With vdW-DF-cx, we obtain for 1T-platinum diselenide ((0001)-plane biaxial strain: -1%) a density of states within about 0.2 eV of the Fermi level of 0.245 states/eV per atom, a mean Fermi velocity of 4.494 10⁵ m/s, an energy relative to the unstrained cell of 2.322 meV/atom and a mean in-plane stress, positive in tension of -1.866 GPa.

Calculations on In$_{2}$PAs [R3m] ((0001)-plane biaxial strain: -1.5%) with GGA-PBEsol yield a lattice constant a of 4.168 Å, a lattice constant c of 83.70 Å, a density of 5.309 g/cm³, a mean distance to the nearest neighbour of 2.560 Å, a shortest distance from P to its first shell of neighbours of 2.543 Å and a longest distance from P to its first shell of neighbours of 2.550 Å.